Relaxed structures from a DFT study of these cases:
- an O vacancy with 2 N in place of 2 O beside it near the interface of amorphous Al2O3 on β-Ga2O3(-201)
- an O vacancy near the interface of amorphous Al2O3 on β-Ga2O3(-201)

They can include metastable forms and reference structures, such as a clean host or a free molecule. Learned potentials proposed many of the starting structures, and made any amorphous part.

A periodic cell (Al48Ga60N2O159, charge +2), relaxed in r2SCAN:
269
Lattice="10.5862 0 0 0.3246 10.5813 0 0 0 25.3893" pbc="T T T"
Al 0.452 9.933 0.038
Ga 5.96 8.682 0.135
Ga 3.671 6.663 0.223
Ga 7.824 0.145 0.437
Ga 9.871 2.256 0.357
Ga 1.685 4.234 0.455
O 3.377 4.858 0.807
O 5.443 6.946 0.788
O 7.603 9.07 1.033
O 0.982 2.665 1.082
O 0.392 5.514 1.075
O 4.759 9.957 1.105
O 9.585 0.469 1.18
O 3.88 1.912 1.242
O 6.203 4.015 1.157
O 8.381 6.134 1.174
O 6.648 1.434 1.262
O 2.606 7.701 1.284
O 10.484 8.497 1.314
O 1.845 10.433 1.315
O 8.816 3.389 1.418
Ga 6.461 5.889 2.023
Ga 4.343 3.765 2.08
Ga 2.079 1.605 2.237
Ga 1.038 7.193 2.25
Ga 8.69 8.03 2.2
Ga 3.211 9.28 2.175
Ga 5.074 0.795 2.425
Ga 7.274 2.9 2.485
Ga 9.382 4.953 2.491
Ga 10.844 10.119 2.639
O 4.942 5.313 3.119
O 2.766 3.22 3.153
O 7.123 7.366 3.165
O 3.326 0.391 3.305
O 5.513 2.526 3.339
O 9.897 6.726 3.27
O 7.668 4.636 3.37
O 2.079 6.042 3.424
O 4.296 8.2 3.426
O 1.499 8.842 3.412
O 0.63 1.084 3.491
O 9.261 9.453 3.469
O 6.462 10.263 3.525
O 8.325 1.77 3.615
O 10.524 3.937 3.577
Ga 3.793 6.504 3.946
Ga 5.996 8.542 4.03
Ga 1.665 4.368 4.059
Ga 7.8 0.106 4.181
Ga 10.012 2.271 4.153
Ga 9.766 6.906 5.143
Ga 3.226 0.532 5.16
Ga 5.406 2.649 5.193
Ga 7.58 4.774 5.218
Ga 1.406 8.97 5.252
O 9.281 5.228 5.744
O 0.869 7.294 5.747
O 4.92 0.97 5.755
O 7.091 3.091 5.79
O 3.091 9.45 5.772
O 4.257 3.85 5.939
O 1.515 4.506 5.926
O 6.439 5.984 5.945
O 3.694 6.619 5.856
O 5.894 8.732 5.923
O 7.702 0.27 6.031
O 2.084 1.729 5.953
O 9.888 2.405 6.004
O 8.625 8.078 5.983
O 10.814 10.179 5.987
Ga 2.697 3.272 6.943
Ga 4.88 5.405 6.917
Ga 1.93 6.244 6.94
Ga 4.138 8.366 6.939
Ga 0.53 1.149 6.97
Ga 8.135 2.036 7.039
Ga 10.313 4.156 6.98
Ga 7.079 7.502 6.982
Ga 9.261 9.606 7.014
Ga 6.294 10.488 7.008
O 9.355 0.793 8.014
O 0.951 2.921 7.981
O 8.767 3.579 8.04
O 3.143 5.039 7.97
O 0.39 5.657 8.02
O 5.318 7.144 7.972
O 2.58 7.775 7.958
O 4.765 9.9 8.027
O 6.574 1.447 8.079
O 7.488 9.261 8.082
O 1.571 0.077 8.215
O 3.722 2.218 8.199
O 5.918 4.367 8.216
O 8.109 6.435 8.239
O 10.319 8.516 8.2
Ga 3.265 0.524 8.737
Ga 5.401 2.697 8.719
Ga 1.427 8.958 8.739
Ga 7.611 4.769 8.815
Ga 9.812 6.855 8.774
Ga 0.854 3.079 9.826
Ga 3.024 5.194 9.823
Ga 5.234 7.299 9.824
Ga 9.307 0.903 9.871
Ga 7.47 9.381 9.969
O 0.413 1.382 10.375
O 2.544 3.516 10.405
O 4.706 5.638 10.431
O 9.221 9.775 10.368
O 6.916 7.676 10.456
O 3.255 0.661 10.614
O 5.324 2.788 10.612
O 1.876 6.378 10.64
O 4.103 8.498 10.62
O 1.345 9.087 10.599
O 8.176 2.116 10.667
O 10.291 4.23 10.687
O 7.508 4.864 10.696
O 9.696 6.98 10.656
N 6.677 10.412 11.403
Ga 1.453 0.273 11.518
Ga 6.552 1.685 11.547
Ga 2.55 7.9 11.608
Ga 3.553 2.447 11.657
Ga 8.773 3.631 11.703
Ga 5.724 4.573 11.656
Ga 0.314 5.813 11.652
Ga 7.929 6.618 11.715
Ga 10.135 8.712 11.652
Ga 4.727 10.006 11.721
O 10.785 10.269 12.536
O 1.983 1.853 12.607
O 2.887 9.639 12.631
O 6.981 3.223 12.714
O 4.18 3.992 12.656
O 6.369 6.021 12.749
O 8.528 8.223 12.656
O 4.623 1.234 12.784
O 9.138 5.402 12.776
O 0.67 7.548 12.789
O 9.803 2.511 12.923
O 1.341 4.779 12.856
O 3.451 6.861 12.954
O 5.49 8.835 13.035
Ga 7.215 9.4 13.133
Ga 0.889 3.128 13.35
Ga 3.013 5.172 13.46
Ga 5.151 7.157 13.532
Ga 10.098 0.885 13.769
Al 2.724 9.764 14.376
Al 4.529 1.251 14.546
Al 6.883 3.429 14.51
Al 9.133 5.51 14.585
Al 0.529 7.66 14.597
O 1.162 0.378 14.924
N 6.269 1.745 14.932
O 4.309 10.209 15.005
O 8.533 3.909 15.068
O 10.753 5.995 15.125
O 7.219 9.546 15.076
O 9.046 0.915 15.222
O 0.674 2.946 15.195
O 5.644 4.545 15.22
O 2.1 8.315 15.165
O 2.863 5.082 15.27
O 7.976 6.661 15.319
O 3.424 2.369 15.371
O 5.275 7.328 15.376
O 9.944 8.743 15.454
Al 7.278 0.588 16.024
Al 1.78 1.756 15.998
Al 6.399 6.06 15.963
Al 4.019 3.927 16.114
Al 5.511 9.056 16.093
Al 9.591 2.808 16.22
Al 1.337 5.19 16.449
Al 8.425 8.172 16.38
Al 10.299 10.304 16.381
O 5.62 0.132 17.015
O 7.891 2.294 16.993
Al 2.31 8.337 16.967
O 0.061 1.389 17.119
O 10.452 4.192 17.193
O 1.473 6.811 17.34
O 6.744 8.12 17.295
O 3.926 9.042 17.265
O 8.649 10.212 17.263
O 2.606 4.197 17.438
O 6.9 5.249 17.431
O 2.564 1.024 17.49
O 1.011 9.508 17.454
O 5.049 3.514 17.666
O 9.286 7.158 17.707
Al 4.057 0.129 17.887
Al 6.918 3.408 18.089
Al 1.066 0.477 18.297
Al 8.204 5.907 18.398
Al 3.766 4.115 18.734
Al 0.311 7.386 18.707
Al 7.712 0.499 18.841
Al 10.202 4.085 18.931
O 8.444 4.205 18.98
O 6.59 1.896 19.15
Al 6.593 8.247 19.094
O 4.334 0.43 19.632
O 10.664 5.734 19.569
O 2.049 7.895 19.624
O 4.134 5.558 19.66
O 7.461 6.797 19.724
O 4.892 8.325 19.696
O 7.499 9.609 19.722
O 9.11 0.682 19.875
O 0.453 2.846 19.851
O 10.25 8.593 19.913
O 1.12 0.167 19.958
O 3.446 2.919 19.993
Al 3.568 7.171 20.118
Al 5.167 2.058 20.274
Al 1.914 3.062 20.84
Al 4.397 9.703 20.787
Al 10.509 1.269 20.931
O 5.779 3.708 20.943
Al 1.204 9.09 20.879
Al 9.001 9.587 20.914
Al 4.997 5.292 21.337
Al 0.293 5.808 21.327
Al 7.951 6.49 21.411
O 1.633 4.653 21.676
O 9.206 5.231 21.837
O 4.054 6.855 21.799
O 2.891 9.422 21.757
O 8.618 8.028 21.941
O 10.561 10.228 21.914
O 5.358 1.459 21.96
O 1.534 1.809 21.964
O 0.862 7.337 21.991
O 6.372 6.229 22.077
O 5.525 9.304 22.074
O 9.463 2.201 22.222
O 8.112 10.566 22.306
O 4.259 4.386 22.747
Al 6.126 0.061 22.751
Al 5.578 3.118 22.761
Al 5.452 7.635 22.835
Al 8.86 3.729 22.905
Al 9.227 0.644 23.24
Al 2.627 4.753 23.182
O 7.162 3.685 23.479
Al 3.083 9.403 23.56
Al 1.72 1.712 23.697
Al 0.957 7.367 23.739
Al 8.606 8.267 23.709
O 6.893 7.952 23.993
O 3.037 0.522 24.102
O 2.042 3.4 24.155
O 2.17 6.133 24.205
O 9.847 7.022 24.243
O 4.244 8.15 24.186
O 1.501 8.952 24.253
O 0.212 1.022 24.355
O 5.252 2.397 24.403
O 9.73 4.134 24.406
O 9.39 9.719 24.401
O 6.178 10.486 24.501
O 8.246 1.664 24.674
Al 4.468 0.953 25.158
Al 6.797 2.867 25.152
Al 9.571 5.639 25.31

A periodic cell (Al48Ga60N2O159, charge +6), relaxed in r2SCAN:
269
Lattice="10.5862 0 0 0.3246 10.5813 0 0 0 25.3893" pbc="T T T"
Al 0.463 9.916 0.015
Ga 5.96 8.661 0.131
Ga 3.688 6.63 0.209
Ga 9.895 2.237 0.329
Ga 7.825 0.123 0.398
Ga 1.714 4.199 0.446
O 3.389 4.836 0.836
O 5.443 6.927 0.799
O 7.618 9.049 1.021
O 0.997 2.639 1.09
O 6.223 3.996 1.14
O 0.412 5.467 1.086
O 4.774 9.936 1.088
O 9.593 0.45 1.161
O 6.667 1.42 1.236
O 3.9 1.894 1.218
O 8.394 6.095 1.156
O 2.615 7.663 1.273
O 10.487 8.47 1.303
O 1.852 10.407 1.304
O 8.84 3.36 1.405
Ga 6.478 5.857 1.985
Ga 4.365 3.733 2.058
Ga 3.219 9.254 2.12
Ga 2.093 1.567 2.211
Ga 1.044 7.151 2.201
Ga 8.702 8 2.169
Ga 5.077 0.778 2.374
Ga 7.287 2.879 2.443
Ga 9.399 4.91 2.462
Ga 10.847 10.086 2.606
O 4.973 5.27 3.128
O 7.137 7.332 3.148
O 2.797 3.162 3.166
O 9.914 6.677 3.236
O 3.331 0.359 3.278
O 5.53 2.496 3.315
O 7.693 4.601 3.36
O 2.065 6.024 3.446
O 4.27 8.188 3.414
O 1.489 8.798 3.391
O 0.645 1.031 3.507
O 9.273 9.426 3.468
O 6.444 10.26 3.501
O 8.315 1.77 3.613
O 10.513 3.918 3.613
Ga 3.801 6.471 3.869
Ga 5.987 8.528 3.927
Ga 1.678 4.321 4
Ga 7.79 0.094 4.096
Ga 10.017 2.229 4.107
Ga 3.21 0.498 5.108
Ga 5.409 2.612 5.143
Ga 9.795 6.826 5.068
Ga 7.595 4.715 5.181
Ga 1.409 8.918 5.197
O 4.883 0.96 5.768
O 7.069 3.07 5.822
O 9.264 5.21 5.808
O 3.7 6.591 5.828
O 0.834 7.279 5.807
O 5.858 8.714 5.847
O 3.053 9.442 5.799
O 1.522 4.446 5.892
O 8.635 7.995 5.873
O 7.687 0.251 5.972
O 2.087 1.659 5.991
O 9.866 2.345 5.991
O 4.287 3.788 5.977
O 6.456 5.913 5.955
O 10.843 10.1 6.051
Ga 1.984 6.18 6.821
Ga 7.053 7.482 6.794
Ga 9.222 9.549 6.826
Ga 2.705 3.215 6.909
Ga 10.329 4.067 6.893
Ga 4.885 5.37 6.896
Ga 4.127 8.329 6.868
Ga 6.264 10.464 6.948
Ga 0.516 1.107 6.972
Ga 8.127 1.999 7.003
O 3.152 5.005 7.913
O 5.32 7.159 7.934
O 7.512 9.152 7.866
O 9.298 0.759 8.032
O 0.917 2.851 7.952
O 0.502 5.498 8.036
O 2.55 7.722 7.973
O 4.763 9.85 8.035
O 6.574 1.395 8.076
O 8.767 3.563 8.088
O 1.508 0.063 8.3
O 3.689 2.209 8.273
O 5.907 4.39 8.266
O 10.144 8.451 8.284
O 8.117 6.517 8.369
Ga 5.414 2.679 8.617
Ga 1.336 8.913 8.632
Ga 3.248 0.477 8.691
Ga 9.943 6.654 8.726
Ga 7.604 4.77 8.833
Ga 8.118 8.526 9.44
Ga 0.654 3.132 9.738
Ga 2.861 5.297 9.694
Ga 5.165 7.475 9.741
Ga 9.101 0.917 9.851
O 2.335 3.63 10.356
O 4.512 5.829 10.359
O 9.044 9.767 10.423
O 0.222 1.463 10.451
O 6.845 7.747 10.493
O 1.231 9.072 10.531
O 3.122 0.714 10.625
O 5.235 2.888 10.564
O 1.715 6.426 10.592
O 9.579 7.022 10.606
O 10.131 4.285 10.664
O 4.072 8.592 10.724
O 8.003 2.101 10.838
O 7.353 4.839 10.78
Ga 1.316 0.204 11.311
Ga 3.46 2.547 11.331
Ga 5.504 4.836 11.555
Ga 2.416 7.895 11.577
Ga 0.22 5.824 11.673
Ga 7.815 6.574 11.701
Ga 10.086 8.723 11.67
Ga 6.37 2.075 11.787
Ga 8.733 3.639 11.817
N 7.351 10.54 11.909
Ga 4.518 9.946 11.98
O 10.731 10.309 12.522
O 4.872 1.161 12.597
O 4.134 4.001 12.581
O 2.717 9.662 12.597
O 6.204 6.142 12.74
O 8.551 8.057 12.702
O 2.333 1.948 12.845
O 1.315 4.792 12.806
O 9.073 5.388 12.776
O 0.615 7.591 12.788
N 7.935 10.52 12.839
O 9.885 2.563 12.943
O 3.347 6.918 12.924
O 7.077 3.113 13.135
O 5.713 8.904 13.067
Ga 0.974 3.127 13.359
Ga 2.971 5.202 13.45
Ga 4.976 7.306 13.553
Ga 9.814 0.908 13.725
Al 3.76 1.55 13.986
Ga 7.401 8.463 14.002
Al 2.41 9.919 14.336
Al 9.127 5.662 14.559
Al 0.42 7.786 14.64
O 3.605 0.004 14.73
O 0.861 0.537 14.925
Al 7.021 3.485 14.889
O 10.721 6.122 15.111
O 7.807 6.81 15.081
O 8.741 0.889 15.156
O 0.855 3.164 15.186
O 8.688 4.091 15.246
O 5.64 4.609 15.224
O 1.947 8.486 15.193
O 2.917 5.269 15.25
O 3.424 2.556 15.369
O 5.237 7.463 15.413
O 7.121 9.499 15.437
O 9.787 8.851 15.485
Al 6.329 6.136 15.94
Al 1.756 1.85 16.053
Al 7.066 0.603 16.216
Al 9.97 3.242 16.2
Al 4.025 4.065 16.161
O 7.006 2.412 16.31
Al 10.24 10.542 16.276
Al 5.465 9.044 16.429
Al 1.47 5.436 16.488
Al 8.432 8.494 16.774
O 5.41 0.22 16.944
O 10.468 1.691 17.01
Al 2.142 8.611 17.033
O 10.682 4.455 17.245
O 3.805 9.212 17.246
O 1.401 7.032 17.336
O 6.909 5.334 17.36
O 0.857 9.814 17.426
O 8.594 10.361 17.352
O 2.715 4.462 17.451
O 6.719 8.18 17.513
O 2.364 1.205 17.567
O 5.03 3.59 17.697
O 9.25 7.217 17.751
Al 3.88 0.322 17.909
Al 6.827 3.413 17.941
Al 8.205 5.906 18.397
Al 0.654 0.759 18.487
O 8.518 4.111 18.669
Al 3.802 4.223 18.789
Al 0.32 7.384 18.812
Al 10.285 4.114 18.938
Al 7.92 0.534 19.041
O 6.742 1.895 19.021
Al 6.635 8.261 19.317
O 9.544 0.926 19.488
O 4.392 0.505 19.613
O 10.622 5.749 19.618
O 2.074 7.904 19.623
O 0.625 2.862 19.739
O 4.209 5.644 19.689
O 4.905 8.396 19.732
O 7.508 6.742 19.789
O 7.692 9.608 19.822
O 10.292 8.602 19.948
O 1.292 0.167 19.977
O 3.53 2.969 19.984
Al 5.266 2.098 20.227
Al 3.596 7.23 20.188
Al 2.01 3.065 20.837
Al 1.283 9.136 20.837
Al 4.412 9.799 20.808
O 5.87 3.729 20.891
Al 0.045 1.251 20.988
Al 9.082 9.356 21.089
Al 5.033 5.296 21.344
Al 0.32 5.779 21.381
Al 7.976 6.381 21.487
O 1.675 4.638 21.671
O 9.241 5.14 21.84
O 4.079 6.855 21.847
O 2.935 9.413 21.774
O 5.468 1.458 21.901
O 10.581 10.221 21.871
O 1.58 1.828 21.965
O 0.893 7.298 22.018
O 8.659 7.9 22.044
O 6.385 6.213 22.116
O 5.576 9.309 22.054
O 9.497 2.157 22.176
O 8.174 10.527 22.264
Al 6.189 0.052 22.74
Al 5.631 3.108 22.73
O 4.286 4.337 22.694
Al 8.904 3.658 22.912
Al 5.471 7.64 22.853
Al 9.249 0.629 23.235
Al 2.675 4.738 23.178
O 7.205 3.674 23.465
Al 3.104 9.39 23.577
Al 1.757 1.705 23.703
Al 0.998 7.337 23.756
Al 8.625 8.184 23.816
O 6.902 7.926 24.018
O 3.067 0.513 24.09
O 2.083 3.388 24.156
O 2.228 6.11 24.22
O 4.278 8.164 24.205
O 0.239 1 24.333
O 9.894 6.963 24.28
O 1.522 8.934 24.256
O 5.278 2.39 24.365
O 9.783 4.06 24.411
O 9.414 9.686 24.382
O 6.231 10.483 24.49
O 8.27 1.641 24.637
Al 4.505 0.953 25.119
Al 6.816 2.852 25.121
Al 9.597 5.568 25.311

A periodic cell (Al48Ga60N2O159, charge +4), relaxed in r2SCAN:
269
Lattice="10.5862 0 0 0.3246 10.5813 0 0 0 25.3893" pbc="T T T"
Al 0.475 9.923 0.018
Ga 5.972 8.67 0.131
Ga 3.698 6.646 0.212
Ga 9.902 2.248 0.327
Ga 7.84 0.132 0.404
Ga 1.725 4.213 0.44
O 3.402 4.848 0.835
O 5.456 6.938 0.806
O 7.628 9.059 1.024
O 1.009 2.652 1.084
O 6.233 4.006 1.143
O 0.422 5.479 1.086
O 4.784 9.946 1.096
O 9.605 0.46 1.164
O 6.676 1.43 1.243
O 3.91 1.904 1.223
O 8.405 6.107 1.164
O 2.628 7.678 1.282
O 10.501 8.484 1.311
O 1.865 10.42 1.309
O 8.855 3.373 1.414
Ga 6.49 5.874 2.001
Ga 4.375 3.75 2.067
Ga 3.231 9.269 2.139
Ga 2.102 1.586 2.216
Ga 1.058 7.17 2.218
Ga 8.713 8.019 2.18
Ga 5.089 0.792 2.388
Ga 7.3 2.893 2.451
Ga 9.413 4.927 2.474
Ga 10.859 10.106 2.614
O 4.979 5.291 3.135
O 2.804 3.187 3.166
O 9.927 6.7 3.244
O 7.149 7.353 3.158
O 3.342 0.381 3.288
O 5.539 2.519 3.319
O 7.7 4.623 3.362
O 2.085 6.038 3.447
O 4.294 8.2 3.42
O 1.506 8.823 3.4
O 0.654 1.057 3.502
O 9.282 9.447 3.468
O 6.465 10.273 3.506
O 8.334 1.78 3.614
O 10.534 3.932 3.609
Ga 3.814 6.492 3.901
Ga 1.693 4.343 4.026
Ga 6.004 8.546 3.962
Ga 7.806 0.111 4.126
Ga 10.031 2.251 4.129
Ga 3.224 0.537 5.126
Ga 9.809 6.866 5.086
Ga 5.418 2.652 5.154
Ga 7.604 4.754 5.192
Ga 1.426 8.957 5.217
O 4.908 0.989 5.753
O 7.088 3.096 5.802
O 9.283 5.236 5.784
O 3.71 6.626 5.848
O 0.861 7.307 5.791
O 3.083 9.468 5.785
O 1.536 4.483 5.908
O 6.467 5.963 5.949
O 8.657 8.038 5.897
O 5.885 8.745 5.87
O 7.705 0.278 5.994
O 2.092 1.709 5.977
O 9.883 2.382 6.002
O 4.291 3.836 5.972
O 10.848 10.15 6.028
Ga 7.08 7.513 6.839
Ga 2.712 3.256 6.929
Ga 10.334 4.114 6.923
Ga 4.895 5.415 6.91
Ga 1.986 6.23 6.87
Ga 4.137 8.379 6.909
Ga 9.256 9.586 6.874
Ga 0.536 1.142 6.985
Ga 8.139 2.043 7.024
Ga 6.281 10.506 6.968
O 3.159 5.042 7.945
O 7.536 9.191 7.908
O 9.33 0.79 8.036
O 0.929 2.893 7.976
O 0.489 5.572 8.013
O 5.337 7.193 7.953
O 2.555 7.782 7.977
O 4.775 9.903 8.026
O 6.577 1.449 8.069
O 8.765 3.621 8.052
O 3.711 2.229 8.241
O 5.937 4.426 8.232
O 1.54 0.091 8.274
O 10.19 8.506 8.301
O 8.132 6.554 8.365
Ga 5.414 2.734 8.632
Ga 3.261 0.513 8.743
Ga 1.369 8.965 8.725
Ga 7.62 4.816 8.848
Ga 9.953 6.715 8.773
Ga 8.106 8.603 9.517
Ga 0.73 3.134 9.791
Ga 2.918 5.276 9.76
Ga 5.188 7.465 9.778
Ga 9.186 0.937 9.868
O 2.42 3.591 10.38
O 4.578 5.813 10.374
O 0.305 1.458 10.48
O 5.266 2.982 10.548
O 6.86 7.761 10.537
O 9.059 9.821 10.473
O 3.195 0.713 10.634
O 10.191 4.357 10.609
O 1.772 6.438 10.62
O 9.605 7.069 10.625
O 1.256 9.13 10.603
O 8.133 2.229 10.707
O 4.078 8.609 10.677
O 7.391 4.894 10.772
Ga 1.344 0.27 11.538
Ga 3.524 2.52 11.456
Ga 6.475 2.083 11.616
Ga 5.521 4.806 11.617
Ga 2.48 7.938 11.606
Ga 8.764 3.74 11.741
Ga 0.263 5.85 11.698
Ga 10.102 8.754 11.727
N 6.458 0.209 11.751
Ga 7.822 6.6 11.785
Ga 4.67 10.018 11.867
N 7.324 0.023 12.616
O 4.692 1.374 12.639
O 4.086 4.041 12.591
O 2.774 9.659 12.637
O 10.664 10.346 12.614
O 2.188 1.829 12.841
O 1.257 4.683 12.808
O 9.085 5.409 12.798
O 6.232 6.104 12.785
O 0.646 7.567 12.789
O 8.576 8.03 12.78
O 9.743 2.578 12.883
O 3.365 6.879 12.93
O 7.037 3.13 13.057
O 5.57 8.852 13.063
Ga 9.053 0.912 13.256
Ga 0.845 3.002 13.378
Ga 2.89 5.183 13.449
Ga 4.996 7.233 13.625
Ga 7.322 9.015 13.627
Al 3.676 1.454 14.056
Al 2.488 9.826 14.407
Al 9.116 5.63 14.609
Al 0.452 7.725 14.621
Al 6.992 3.439 14.835
O 4.033 10.476 14.792
O 8.674 0.781 15.025
O 1 0.392 15.084
O 10.743 6.062 15.107
O 0.811 3.079 15.187
O 8.669 4.023 15.228
O 5.631 4.564 15.243
O 2 8.358 15.199
O 2.88 5.203 15.25
O 7.889 6.715 15.33
O 3.354 2.49 15.402
O 9.822 8.77 15.429
O 7.104 9.403 15.385
O 5.188 7.371 15.465
Al 6.327 6.092 16
Al 1.695 1.753 16.082
Al 10.278 10.473 16.106
Al 7.079 0.526 16.18
Al 9.939 3.166 16.19
Al 3.991 4.005 16.152
O 6.984 2.356 16.265
Al 5.447 8.995 16.385
Al 1.45 5.388 16.482
Al 8.384 8.22 16.494
O 5.423 0.15 16.959
O 10.424 1.614 16.995
Al 2.135 8.544 17.035
O 10.677 4.383 17.233
O 3.792 9.161 17.26
O 8.603 10.362 17.29
O 6.814 5.25 17.445
O 1.387 6.971 17.355
O 0.808 9.698 17.423
O 2.708 4.449 17.466
O 6.704 8.094 17.462
O 2.33 1.146 17.61
O 4.985 3.481 17.692
O 9.228 7.142 17.732
Al 3.871 0.277 17.894
Al 6.793 3.352 17.897
Al 0.593 0.621 18.447
Al 8.17 5.847 18.392
O 8.517 4.069 18.659
Al 3.801 4.188 18.783
Al 0.25 7.368 18.757
Al 7.923 0.483 18.942
Al 10.276 4.091 18.928
O 6.741 1.864 19.013
Al 6.663 8.242 19.248
O 9.525 0.873 19.49
O 4.387 0.484 19.611
O 10.62 5.731 19.607
O 2.096 7.893 19.626
O 4.229 5.612 19.682
O 4.938 8.37 19.729
O 0.58 2.871 19.804
O 7.514 6.724 19.784
O 7.688 9.593 19.802
O 1.268 0.142 19.969
O 3.529 2.959 20.008
O 10.291 8.569 19.951
Al 5.275 2.069 20.212
Al 3.618 7.207 20.158
Al 2.001 3.057 20.841
Al 1.287 9.108 20.819
Al 4.42 9.77 20.79
O 5.877 3.708 20.903
Al 0.041 1.249 20.955
Al 9.078 9.366 21.057
Al 5.048 5.283 21.335
Al 0.331 5.777 21.357
Al 7.985 6.386 21.474
O 1.685 4.638 21.677
O 9.249 5.146 21.847
O 4.091 6.845 21.833
O 2.939 9.409 21.772
O 5.469 1.448 21.904
O 10.575 10.217 21.868
O 1.584 1.812 21.968
O 0.898 7.289 22.02
O 8.661 7.907 22.034
O 6.398 6.203 22.12
O 5.566 9.303 22.066
O 9.498 2.153 22.181
O 8.171 10.513 22.276
Al 6.186 0.044 22.738
Al 5.638 3.099 22.721
O 4.303 4.343 22.707
Al 5.477 7.63 22.843
Al 8.91 3.66 22.907
Al 9.26 0.62 23.22
Al 2.687 4.742 23.172
O 7.21 3.67 23.467
Al 3.112 9.389 23.566
Al 1.764 1.704 23.699
Al 1.001 7.337 23.753
Al 8.631 8.197 23.798
O 6.909 7.929 24.017
O 3.072 0.51 24.098
O 2.095 3.39 24.154
O 2.23 6.109 24.225
O 4.28 8.153 24.205
O 0.247 1.002 24.337
O 9.896 6.973 24.283
O 1.531 8.932 24.259
O 5.283 2.388 24.366
O 9.784 4.066 24.415
O 9.424 9.689 24.389
O 6.231 10.482 24.493
O 8.276 1.645 24.645
Al 4.508 0.953 25.127
Al 6.82 2.855 25.122
Al 9.602 5.577 25.315
